First-principles data

Q: What does r2SCAN meta-GGA give for Er2Zn(SO4)2(TeO3)2 [P-1]?
A: The high-frequency dielectric constant is 3.31, the ionic dielectric constant is 5.99, the refraction index is 1.82, the birefringence is 0.104, the sub-gap reflectivity R is 0.085 and the optical polarizability is 29.1 Å³ per formula unit.

Experiment gives TeO2 (tetragonal, P41212) a Debye temperature of 232 K (single crystal, from elastic constants extrapolated to 0 K, ultrasonic elastic constants).
Q: What does r2SCAN meta-GGA give for γ-tellurium(IV) oxide?
A: The highest lattice vibrational frequency is 818 cm-1, the highest zone-centre LO frequency is 818 cm-1, the arithmetic mean of the phonon frequencies is 332 cm-1, the equivalent Debye temperature for the first phonon frequency moment is 637 K, the maximum phonon gap is 68 cm-1 and the zero-point energy is 61.8 meV/atom.

Q: What does r2SCAN meta-GGA give for lithium strontium orthosilicate [P3<sub>1</sub>21] (remark: without LO-TO splitting)?
A: The top zone-centre optical mode is 965 cm-1.

Task: estimate the r2SCAN meta-GGA result for YFeCo<sub>3</sub>B [P6/mmm].
Answer: average on-site IFC (Y) 110 N/m, average on-site IFC (Fe) 143 N/m, average on-site IFC (Co) 158 N/m and average on-site IFC (B) 166 N/m